Calculated properties

Formula & Case & Method & Remark & Xe–Hf(surf) bond length [Å] & Height above the topmost non-hydrogen atom of the adsorbate-free surface [Å] \\
\hline
bare monoclinic HfO2(001) & Xe atom (bonded to Hf of the surface) of reacted XeF2 (split into Xe (on Hf) and 2 × F (on Hf)), coverage 0.95 per nm² & r2SCAN+rVV10 & the surface is metastable, as it has a lower form; other products may be lower & 3.47 & 2.0 \\